Computed values

Crystal & Method & Remark & Mo vacancy formation energy [eV] & Energy of formation of a Mo self-interstitial [eV] \\
\hline
Mo self-diffusion along the Σ11 (332)[1-10] symmetric tilt grain boundary in bcc Mo & r²SCAN & this method missed its lab check & 1.80 & 2.31 \\